Simulation summary

When a sheet of PtMoTe4 is calculated with BLYP, the total magnetic moment per atom is 0.11 Bohr magnetons per atom. When GaS3Sc (P3m1, trigonal) (at a pressure of 1 GPa) is calculated with PBE+D3(BJ), the softest optical mode frequency at q = 0 (negative if unstable) is 55.65 1/cm.